Calculated properties

1. Mg2Pd2Bi (P4/mbm): r2SCAN meta-GGA interband ε2 (3 eV) 8.5, interband ε2 (5 eV) 6.0